zinc-blende InP in F-43m, Cd on In's site, charge -1, no free-carrier scattering, 1e20 defects/cm³ by HSE06 (partly with r2SCAN force constants) + T-matrix and Boltzmann transport (remark: the same calculation in r2SCAN missed its lab check on dopants that give free carriers; the defect's scattering is probably a little low) => κ$_{lat}$ at 300 K with boundary scattering (L = 20 nm) 4.55 W/mK, κ$_{lat}$ at 300 K with boundary scattering (L = 100 nm) 11.7 W/mK, κ$_{lat}$ at 300 K with boundary scattering (L = 1000 nm) 28.6 W/mK
4H-SiC in P6$_3$mc, hexagonal, $\mathrm{Au_{C}}$, polytype 4H, site C_h, q = +1, carrier scattering excluded, direction-averaged by r2SCAN + T-matrix and Boltzmann transport (remark: this method missed its lab check on dopants that give free carriers; the defect's scattering is probably a little low; rough, as it's largely extrapolated to long waves) => lattice thermal conductivity at 300 K for a defect concentration of 1 × 10²¹ cm⁻³ 16.6 W/mK